Computed values

With HSE06+D3(BJ), we obtain for V2Pt2Se7Te [P3m1] (spins ferromagnetic) (remark: doubtful: the run may have ended in a false, metastable or unconverged electronic or spin state) a net magnetization of 0.22 μB per atom. With r2SCAN+SOC, we obtain for MnS6F2 [C2/m] (-1.2% biaxial strain in the (010) plane) a net magnetization of 0.56 μB per atom.